r2SCAN run on orthorhombic LiMg3Zn (space group Cmcm, orthorhombic) finished: compression modulus = 43 GPa